When Ag3Ni3Sn2 in No. 99 is calculated with vdW-DF-cx, the volume is 16 Å³ per atom.